Calculated properties

formula & system & method & remark & average atoms-in-molecules (AIM) charge per cation in cation layer 1 [e] & average atoms-in-molecules (AIM) charge per cation in cation layer 2 [e] & average atoms-in-molecules (AIM) charge per cation in cation layer 3 [e] & average atoms-in-molecules (AIM) charge per cation in cation layer 4 [e] & average atoms-in-molecules (AIM) charge per cation in cation layer 5 [e] & average atoms-in-molecules (AIM) charge per cation in cation layer 6 [e] \\
\hline
P4mm BaTiO$_3$(001) ferroelectric capacitor with SrO-terminated SrRuO$_3$(001) top and bottom electrodes in short circuit & 17 cation planes thick, ending in TiO2, cubic perovskite SrRuO3 strained to fit the film, abrupt single-domain model, with Al in place of all the outermost cations at its top interface, polarized toward the top interface, reached by spontaneous reversal from the opposite polarity, planes counted from the interface that the polarization points away from & r2SCAN+rVV10 & not checked against measurements & 2.30 & 1.56 & 2.29 & 1.56 & 2.29 & 1.56 \\
ferroelectric o-phase (Pca21) Hf$_{0.5}$Zr$_{0.5}$O$_2$ (001) layer between two grounded Mo (110) contacts & 8 cation planes thick, ordered alloy, bcc Mo strained to fit the film, abrupt single-domain model, polarization counted from cubic fluorite, with 1/2 O removed and 1/2 F added for each outermost cation at its top interface, polarized away from the top interface, planes counted from the interface that the polarization points away from & r2SCAN+rVV10 & not checked against measurements & 2.44 & 2.67 & 2.67 & 2.67 & 2.67 & 2.67 \\
ferroelectric o-phase (Pca21) Hf$_{0.5}$Zr$_{0.5}$O$_2$ (111) layer between two grounded Ru (0001) contacts & 6 cation planes thick, ordered alloy, hcp Ru strained to fit the film, abrupt single-domain model, polarization counted from cubic fluorite, planes counted from the interface that the polarization points away from & r2SCAN+rVV10 & not checked against measurements & 2.57 & 2.67 & 2.67 & 2.67 & 2.67 & 2.52 \\